DFT results

We ran PBEsol on Rh3Zr2Y2 in #166 (biaxial ε_∥ = -0.5%, (0001) plane) and found that its density of states within about 0.2 eV of the Fermi level is 0.699 states/eV per atom, its energy relative to the unstrained cell is 0.492 meV/atom and its mean in-plane stress, positive in tension is -0.616 GPa. When CuAgF3 in #221 is calculated with SCAN, the density of states within about 0.2 eV of the Fermi level is 0.329 states/eV per atom. When Li2RhGa in F-43m is calculated with PBEsol, the density of states within about 0.2 eV of the Fermi level is 0.330 states/eV per atom and the mean Fermi velocity is 7.779 10⁵ m/s. When ordered Al0.5Ga0.5 in #166 (biaxial ε_∥ = -0.5%, (0001) plane) is calculated with PBEsol, the density of states within about 0.2 eV of the Fermi level is 0.399 states/eV per atom and the mean Fermi velocity is 14.07 10⁵ m/s. We ran HSE12+SOC on Pb2PdLa in #63 (remark: doubtful: the k-mesh, or the interpolation on it, may be too coarse) and found that its density of states within about 0.2 eV of the Fermi level is 0.341 states/eV per atom. When Al4Ni3Ru2W in #99 is calculated with PBEsol, the density of states within about 0.2 eV of the Fermi level is 0.606 states/eV per atom. We ran r²SCAN on Al2Pt2Lu in #129 (uniaxial strain ∥ [110]: -1%) and found that its density of states within about 0.2 eV of the Fermi level is 0.429 states/eV per atom, its energy relative to the unstrained cell is 0.948 meV/atom and its uniaxial stress, positive in tension is -1.630 GPa. We ran r²SCAN on AgInTe2 in P3m1 (+1.6% biaxial strain in the (0001) plane) and found that its density of states within about 0.2 eV of the Fermi level is 0.130 states/eV per atom. We ran LAK on Zn2Rh3Sb in #164 (uniaxial strain ∥ [11-20]: -2.4%) and found that its density of states within about 0.2 eV of the Fermi level is 0.349 states/eV per atom. We ran LDA on Al2PdRhFe2Hf2 in #115 and found that its density of states within about 0.2 eV of the Fermi level is 0.508 states/eV per atom and its largest spin moment on one atom is 0.000 μB. We ran optB88-vdW on SnSiTe3 in #162 (biaxial ε_∥ = +1.5%, (0001) plane) and found that its density of states within about 0.2 eV of the Fermi level is 0.462 states/eV per atom. We ran r²SCAN on RhNiRu4Ta2 in #123 and found that its density of states within about 0.2 eV of the Fermi level is 0.890 states/eV per atom. When MoB in #141 (at p = 4 GPa) is calculated with r2SCAN+SOC, the density of states within about 0.2 eV of the Fermi level is 0.307 states/eV per atom. When Rh8Zr in #139 is calculated with r²SCAN, the density of states within about 0.2 eV of the Fermi level is 1.274 states/eV per atom. When MoZn in I4/mmm is calculated with HSE06, the density of states within about 0.2 eV of the Fermi level is 0.250 states/eV per atom. We ran PBEsol on SnAg2BeSe4 in #121 ((001)-plane biaxial strain: +2%, cell clamped out of plane) and found that its density of states within about 0.2 eV of the Fermi level is 0.121 states/eV per atom, its energy relative to the unstrained cell is 6.754 meV/atom and its mean in-plane stress, positive in tension is 2.202 GPa. When Au6In2Sn in C2/m is calculated with r2SCAN+SOC, the density of states within about 0.2 eV of the Fermi level is 0.281 states/eV per atom. We ran r²SCAN on MoNb2Si3Ge3 in C2 and found that its density of states within about 0.2 eV of the Fermi level is 0.297 states/eV per atom. We ran optB86b-vdW on NiPd4Ru4 in #139 and found that its density of states within about 0.2 eV of the Fermi level is 1.439 states/eV per atom. When Sn4Au3CuEu2 in #21 (constrained to the Eu2CuAu3Ge4 lattice) is calculated with r²SCAN, the density of states within about 0.2 eV of the Fermi level is 0.627 states/eV per atom, the spin polarisation near the Fermi level is 53.94 % and the largest spin moment on one atom is 6.458 μB. We ran r²SCAN on Ti4CN in #65 (constrained to the Hf4CN lattice) and found that its density of states within about 0.2 eV of the Fermi level is 0.679 states/eV per atom. When InAg3 in #139 (+1.6% strain along [001], no Poisson relaxation) is calculated with MS2, the density of states within about 0.2 eV of the Fermi level is 0.301 states/eV per atom and the mean Fermi velocity is 12.39 10⁵ m/s. When Au2BaGe in #194 is calculated with HSE06, the density of states within about 0.2 eV of the Fermi level is 0.334 states/eV per atom. We ran optB86b-vdW on Ta4AuC2As in P-6m2 (-1.6% biaxial strain in the (0001) plane) and found that its density of states within about 0.2 eV of the Fermi level is 0.428 states/eV per atom.